* K4AtBr3 in Cmmm: HSE theoretical band gap 4.4 eV
* Sc8CoAg2 in C2/m: r²SCAN (remark: metallic, and in good metals electrons carry most of the heat) ratio of bulk to shear moduli (K/G) 2.02, vl 5.04 km/s, vt 2.76 km/s, average speed of sound 3.07 km/s, Debye temperature θD 330 K, minimum lattice thermal conductivity κ_min 0.77 W m⁻¹ K⁻¹
* La2MgAlO6 in R-3: r²SCAN O 2p orbital occupancy per atom 5.0, normalized first moment of the occupied O 2p projected density of states about EF -1.86 eV
* cubic gadolinium digermanate: r²SCAN electron effective mass 0.34 m_e
* Rb2LiCrCl6 in P-3m1: r²SCAN+U+rVV10 modulus of the lithium nuclear quadrupole coupling e²Qq/h 0.042 MHz, highest-frequency Li NQR line 0.021 MHz, electric field gradient Vzz at Cr -0.067 ×10²¹ V/m², EFG asymmetry parameter η at the Cr site 0.02, modulus of the chromium nuclear quadrupole coupling e²Qq/h 0.243 MHz, highest-frequency Cr NQR line 0.122 MHz
* LiRhCl4 in P2/m: r²SCAN+rVV10 electric field gradient Vzz at Li 0.098 ×10²¹ V/m², EFG asymmetry parameter η at the Li site 0.24, modulus of the lithium nuclear quadrupole coupling e²Qq/h 0.095 MHz, highest-frequency Li NQR line 0.048 MHz, electric field gradient Vzz at Rh -8.49 ×10²¹ V/m², EFG asymmetry parameter η at the Rh site 0.06
* Rb2HfBr2Cl4 in I4/mmm: r²SCAN+rVV10 average Bader volume of Rb 28.1 Å^3, average Bader volume of Hf 11.6 Å^3, average Bader volume of Br 36.4 Å^3, average Bader volume of Cl 31.7 Å^3
* Ca2TiReO6 in P21/m: r²SCAN+U ⟨q_Bader⟩(Ca) 1.60 e, ⟨q_Bader⟩(Ti) 2.34 e, ⟨q_Bader⟩(Re) 2.27 e, ⟨q_Bader⟩(O) -1.30 e